a-InGaZnO₄ (low density, 5.53 g/cc), O atom (bonded to 2 Ga and 1 Zn; 2.95 Å from the defect) at an O vacancy (charge +2; the missing O was bonded to 1 In, 2 Ga and 1 Zn; nearest metals Ga at 2.1 Å, Ga at 2.2 Å, In at 2.5 Å, Zn at 2.8 Å and Ga at 3.7 Å) / r2SCAN (remark: such values missed their lab check; a learned potential made the glass) / quadrupole coupling C_Q of ¹⁷O: -6.24 MHz / field-gradient asymmetry η: 0.81